Simulation summary

1. Ga2BSb3 [P3m1]: PBEsol elastic stiffness constant C33 139.4 GPa, elastic stiffness constant C44 34.34 GPa, ν_VRH 0.248, Vickers hardness (empirical model) 5.687 GPa, speed of sound (longitudinal, polycrystalline) 4.428 km s⁻¹, aggregate shear-wave velocity VS 2.563 km s⁻¹
2. Cd3GeI8 [R-3m]: rVV10 elastic stiffness constant C33 27.27 GPa, elastic stiffness constant C44 6.55 GPa, highest Gamma-point phonon wavenumber of the calculated cell 142.9 cm⁻¹, formation energy referenced to the R-3m phases of GeI2 and CdI2 2.933 meV/atom, ν_VRH 0.303